Computed values

At the r2SCAN+D3(BJ)-ATM level, Hf₄CN₃ [No. 164] shows a density of states within about 0.2 eV of the Fermi level of 0.226 states/eV per atom.

At the MVS level, the (110) surface of Ca5PdAg4 [P4/mmm] (10.2 Å film) shows a density of states within about 0.2 eV of the Fermi level of 0.551 states/eV per atom.

According to DFT-PBEsol, the (100) surface of ZnVO3 [Pnma] (7.7 Å film) has a density of states within about 0.2 eV of the Fermi level of 0.256 states/eV per atom, a spin polarisation near the Fermi level of 92.21 % and a largest spin moment on one atom of 1.274 μB.

At the optPBE-vdW level, the (100) surface of W-Ru-Ni compound WRuNi₂ [No. 139] (3.6 Å thick film) shows a density of states within about 0.2 eV of the Fermi level of 0.910 states/eV per atom.

At the AM05 level, Zr2TiNi [P4mm] shows a density of states within about 0.2 eV of the Fermi level of 0.995 states/eV per atom and a mean Fermi velocity of 2.520 10⁵ m/s.

According to DFT (r2SCAN), the (100) surface of Mo-Pt compound MoPt₄ [No. 87] (9.3 Å thick film) has a density of states within about 0.2 eV of the Fermi level of 0.828 states/eV per atom.

At the DFT-PBEsol level, the (001) surface of Zr2RhAu6 [C2/m] (18.7 Å film) shows a density of states within about 0.2 eV of the Fermi level of 0.489 states/eV per atom.

According to HSE12s, the (100) surface of Nb₂WSi₂ (niobium tungsten silicide) [No. 127] (13.1 Å thick film) has a density of states within about 0.2 eV of the Fermi level of 0.365 states/eV per atom.

According to DFT (r2SCAN), the (100) surface of USiS [No. 129] (9.3 Å thick film) has a density of states within about 0.2 eV of the Fermi level of 0.656 states/eV per atom, a spin polarisation near the Fermi level of 42.17 % and a largest spin moment on one atom of 2.418 μB.

According to HISS, Ta₄CN [No. 12] has a density of states within about 0.2 eV of the Fermi level of 0.333 states/eV per atom.

According to DFT (r2SCAN), the (010) surface of TaW5Mo [Fmm2] (11.2 Å film) has a density of states within about 0.2 eV of the Fermi level of 0.588 states/eV per atom.

At the DFT (r2SCAN) level, the Hf-Mn-Ru compound Hf₅Mn₄Ru [No. 123] shows a density of states within about 0.2 eV of the Fermi level of 1.128 states/eV per atom, a spin polarisation near the Fermi level of -50.54 % and a largest spin moment on one atom of 3.394 μB.

According to DFT (LDA), a sheet of TiVSn2S8 [P2/m] (2 layers) has a density of states within about 0.2 eV of the Fermi level of 0.317 states/eV per atom, a spin polarisation near the Fermi level of 60.02 % and a largest spin moment on one atom of 0.722 μB.

According to DFT (r2SCAN), the (0001) surface of Mg-Ni compound MgNi₃ [No. 194] (6.2 Å thick film) has a density of states within about 0.2 eV of the Fermi level of 0.808 states/eV per atom, a spin polarisation near the Fermi level of -67.48 %, a largest spin moment on one atom of 0.707 μB and an orbital moment of the most magnetic element of 0.041 μB.

According to DFT (LDA), a two-dimensional crystal of NbTi₂Te₆ (niobium titanium telluride) [No. 12] (1L nanosheet) has a density of states within about 0.2 eV of the Fermi level of 0.642 states/eV per atom.

At the MGGAC level, the (100) surface of Ag-Cu compound Ag₂Cu₅ [No. 139] (6.9 Å thick film) (remark: doubtful) shows a density of states within about 0.2 eV of the Fermi level of 0.274 states/eV per atom.

According to DFT-PBEsol, La₃BiSe₂ (lanthanum bismuth selenide) [No. 164] has a density of states within about 0.2 eV of the Fermi level of 0.484 states/eV per atom, a shear modulus (Hill average) of 33.76 GPa, a Young's modulus (Hill average) of 86.84 GPa, an elastic constant C11 of 111.7 GPa, an elastic constant C12 of 37.96 GPa and an elastic constant C13 of 54.69 GPa.

According to r2SCAN+rVV10, the (100) surface of CoPt2Ni [I4/mmm] (9.4 Å film) has a density of states within about 0.2 eV of the Fermi level of 0.830 states/eV per atom, a spin polarisation near the Fermi level of -55.99 % and a largest spin moment on one atom of 2.288 μB.

According to mBEEF, the (100) surface of LaSnSe (lanthanum tin selenide) [No. 139] (8.4 Å thick film) has a density of states within about 0.2 eV of the Fermi level of 0.529 states/eV per atom.

At the PBEsol+SOC level, the (001) surface of Cu4MnTe4 [I-42m] (5.9 Å film) shows a density of states within about 0.2 eV of the Fermi level of 0.538 states/eV per atom, a largest spin moment on one atom of 3.534 μB and a largest orbital moment on one atom, in size of 0.105 μB.

At the DFT (r2SCAN) level, a (110) surface slab of Ba-Ag compound Ba₃Ag₅ (≈9 Å thick, Ba → La substitution at the outermost Ba sites) shows a density of states within about 0.2 eV of the Fermi level of 0.686 states/eV per atom.

According to hybrid DFT (HSE06), the (110) surface of ScZr3Cu4 [P4/mmm] (11.3 Å film) has a density of states within about 0.2 eV of the Fermi level of 0.771 states/eV per atom.

At the BEEF-vdW level, the (001) surface of Zr2PdSe6 [C2/m] (10.1 Å film) shows a density of states within about 0.2 eV of the Fermi level of 0.662 states/eV per atom.

According to optB86b-vdW, a (101̄1) surface slab of Ti-In compound Ti₃In₂ (t_film ≈ 8 Å, surface ∥ parent {411}_cubic) has a density of states within about 0.2 eV of the Fermi level of 1.314 states/eV per atom, a spin polarisation near the Fermi level of -13.59 % and a largest spin moment on one atom of 0.764 μB.

According to SOGGA, the (112̄0) surface of Rh-Pt-Cu compound RhPtCu₂ [No. 160] (8.0 Å thick film) (remark: doubtful) has a density of states within about 0.2 eV of the Fermi level of 1.289 states/eV per atom.

According to optB88-vdW, Ti₂Si (titanium silicide) [No. 140] has a density of states within about 0.2 eV of the Fermi level of 0.534 states/eV per atom.

According to hybrid DFT (HSE06), the (110) surface of MgNi2Sb [Fm-3m] (4.3 Å film) (remark: doubtful) has a density of states within about 0.2 eV of the Fermi level of 0.340 states/eV per atom.

At the BEEF-vdW level, the (100) surface of TaB [Cmcm] (8.2 Å film) shows a density of states within about 0.2 eV of the Fermi level of 0.619 states/eV per atom.

At the r2SCAN+D3(BJ)-ATM level, the (010) surface of SrLaO₄ (strontium lanthanum oxide) [No. 8] (10.1 Å thick film) shows a density of states within about 0.2 eV of the Fermi level of 1.172 states/eV per atom.

At the hybrid DFT (HSE06) level, the (010) surface of Y2PdGa2 [C2/m] (8.6 Å film) shows a density of states within about 0.2 eV of the Fermi level of 0.583 states/eV per atom.

According to WC, SrAu2In [P63/mmc] has a density of states within about 0.2 eV of the Fermi level of 0.447 states/eV per atom.

According to SG4, the (100) surface of Zr-Rh-Ag compound ZrRhAg₂ [No. 139] (3.8 Å thick film) has a density of states within about 0.2 eV of the Fermi level of 0.842 states/eV per atom.